DFT results

Crystal & System & Functional & Remark & Result \\
\hline
Sr-doped rock-salt CaO (2 Sr replacing Ca in 16 formula units) & one quasi-random cell, stress-free, space group Fmmm, pseudocubic axes a ≤ b ≤ c, single domain at 0 K and fixed strain & DFT (PBEsol) & the same calculation in r2SCAN+rVV10 missed its lab check & orientationally averaged static dielectric constant 17.1; static relative permittivity along the a axis 17.1; static κ along the b axis 17.1; static dielectric tensor component εcc 17.3 \\
amorphous In-Ga-Zn oxide (In:Ga:Zn = 1:1:2) & Zn atom (with a share of the trapped electrons; neighbours O at 1.99, 2.02 and 2.13 Å; nearest metal Zn at 2.50 Å; 1.62 Å from the defect) at an O vacancy (charge 0; the missing O was bonded to 1 In and 2 Zn; nearest metals Zn at 1.6 Å, Zn at 1.6 Å, In at 2.1 Å, Zn at 2.8 Å and In at 3.0 Å) & LAK ΔSCF on r2SCAN geometries & not checked against measurements; a learned potential made the glass & Zn 2p chemical shift in binding energy, referenced to the average of all Zn sites in the defect-free film -0.20 eV \\